DFT results

NbRh5Ge [P4/mmm]; r2SCAN meta-GGA; elastic tensor component C11 369 GPa; elastic tensor component C12 160 GPa; elastic tensor component C13 182 GPa; elastic tensor component C33 312 GPa; elastic tensor component C44 127 GPa; elastic tensor component C66 153 GPa
MnTeSe4 [C2/m]; r2SCAN+rVV10; elastic tensor component C44 33.2 GPa; elastic tensor component C55 20.5 GPa; elastic tensor component C66 10.9 GPa; elastic tensor component C15 -12.2 GPa; elastic tensor component C25 -0.1 GPa; elastic tensor component C35 -18.6 GPa
Cu2Ga2SeS3 [C2]; r2SCAN meta-GGA; elastic tensor component C11 131 GPa; elastic tensor component C12 66.1 GPa; elastic tensor component C13 47.9 GPa; elastic tensor component C22 111 GPa; elastic tensor component C23 65.0 GPa; elastic tensor component C33 132 GPa
Ba4PtCu3 [Pmm2]; r2SCAN meta-GGA; elastic tensor component C44 12.1 GPa; elastic tensor component C55 13.9 GPa; elastic tensor component C66 12.6 GPa